r²SCAN gives NbPd2Pt (Pmmn) a small-sphere absorption in water over the 400–700 nm range of 7.6 μm²/μm³ and a small-sphere absorption in water over the 700–1350 nm range of 3.2 μm²/μm³.

r²SCAN gives La3Ir2Ga4 (C2/m) a small-sphere absorption in water over the 400–700 nm range of 16 μm²/μm³ and a small-sphere absorption in water over the 700–1350 nm range of 5.3 μm²/μm³.

r²SCAN predicts that AuInGa (F-43m) has a small-sphere absorption in water over the 400–700 nm range of 8.1 μm²/μm³ and a small-sphere absorption in water over the 700–1350 nm range of 4.3 μm²/μm³.

r²SCAN predicts that Cu7Zn2Al2 (Imm2) has a small-sphere absorption in water over the 400–700 nm range of 19 μm²/μm³ and a small-sphere absorption in water over the 700–1350 nm range of 3.8 μm²/μm³.

r²SCAN gives LaZn (Pnma) a small-sphere absorption in water over the 400–700 nm range of 20 μm²/μm³ and a small-sphere absorption in water over the 700–1350 nm range of 4.3 μm²/μm³.

r²SCAN gives TaZnAl (Amm2) a small-sphere absorption in water over the 400–700 nm range of 12 μm²/μm³ and a small-sphere absorption in water over the 700–1350 nm range of 4.2 μm²/μm³.

r²SCAN predicts that CaNi2Al4 (Pnma) has a small-sphere absorption in water over the 400–700 nm range of 20 μm²/μm³ and a small-sphere absorption in water over the 700–1350 nm range of 4.0 μm²/μm³.

r²SCAN gives Pb4ZrSb3O13 (R3m) a small-sphere absorption in water over the 400–700 nm range of 1.8 μm²/μm³ and a small-sphere absorption in water over the 700–1350 nm range of 3.1 μm²/μm³.

r²SCAN gives VNi6Cu2 (P-62m) a small-sphere absorption in water over the 400–700 nm range of 12 μm²/μm³ and a small-sphere absorption in water over the 700–1350 nm range of 3.4 μm²/μm³.

r²SCAN gives V2MoGe (P42/mmc) a small-sphere absorption in water over the 400–700 nm range of 9.3 μm²/μm³ and a small-sphere absorption in water over the 700–1350 nm range of 3.2 μm²/μm³.

r²SCAN gives Sc4Pt3Al16 (P4/mmm) a small-sphere absorption in water over the 400–700 nm range of 12 μm²/μm³ and a small-sphere absorption in water over the 700–1350 nm range of 3.7 μm²/μm³.

r²SCAN gives V4Mo3Pt (P4/mmm) a small-sphere absorption in water over the 400–700 nm range of 9.3 μm²/μm³ and a small-sphere absorption in water over the 700–1350 nm range of 2.9 μm²/μm³.

r²SCAN predicts that Ti4CuC2 (Cmcm) has a small-sphere absorption in water over the 400–700 nm range of 14 μm²/μm³ and a small-sphere absorption in water over the 700–1350 nm range of 6.5 μm²/μm³.

r²SCAN gives HfCrZn4 (F-43m) a small-sphere absorption in water over the 400–700 nm range of 11 μm²/μm³ and a small-sphere absorption in water over the 700–1350 nm range of 3.6 μm²/μm³.

r²SCAN predicts that ZrNbBi (I4/mmm) has a small-sphere absorption in water over the 400–700 nm range of 15 μm²/μm³ and a small-sphere absorption in water over the 700–1350 nm range of 4.8 μm²/μm³.

r²SCAN predicts that Sc4Pt5Zn (P4/mmm) has a small-sphere absorption in water over the 400–700 nm range of 28 μm²/μm³ and a small-sphere absorption in water over the 700–1350 nm range of 5.7 μm²/μm³.

r²SCAN predicts that Ti4MoC5 (R-3m) has a small-sphere absorption in water over the 400–700 nm range of 10 μm²/μm³ and a small-sphere absorption in water over the 700–1350 nm range of 6.7 μm²/μm³.

r²SCAN gives YPt2Si (Pnma) a small-sphere absorption in water over the 400–700 nm range of 14 μm²/μm³ and a small-sphere absorption in water over the 700–1350 nm range of 5.1 μm²/μm³.

r²SCAN predicts that Au2InBi (Pm) has a small-sphere absorption in water over the 400–700 nm range of 10 μm²/μm³ and a small-sphere absorption in water over the 700–1350 nm range of 2.1 μm²/μm³.

r²SCAN gives Zr2GaSi (P21/m) a small-sphere absorption in water over the 400–700 nm range of 13 μm²/μm³ and a small-sphere absorption in water over the 700–1350 nm range of 5.9 μm²/μm³.

r²SCAN predicts that Cu2RhSe4 (P2/m) has a small-sphere absorption in water over the 400–700 nm range of 14 μm²/μm³ and a small-sphere absorption in water over the 700–1350 nm range of 7.0 μm²/μm³.

r²SCAN gives Ta4Ru5Ge (P4/mmm) a small-sphere absorption in water over the 400–700 nm range of 8.4 μm²/μm³ and a small-sphere absorption in water over the 700–1350 nm range of 5.7 μm²/μm³.

r2SCAN+rVV10 gives SrSn3Sb4 (Pnma) a small-sphere absorption in water over the 400–700 nm range of 7.3 μm²/μm³ and a small-sphere absorption in water over the 700–1350 nm range of 1.7 μm²/μm³.

r²SCAN gives Ni7As (Fm-3m) a small-sphere absorption in water over the 400–700 nm range of 15 μm²/μm³ and a small-sphere absorption in water over the 700–1350 nm range of 3.6 μm²/μm³.